MnBF5 [P-1] by r²SCAN+U → theoretical bandgap 5.41 eV
Li6SiCl2 [Immm] by DFT (r2SCAN) → theoretical bandgap 0.27 eV
CuGeF7 [Imma] by DFT (r2SCAN) → theoretical bandgap 1.59 eV
vacancy-ordered double perovskite PdRb2Br6 by optB86b-vdW → theoretical bandgap 0.35 eV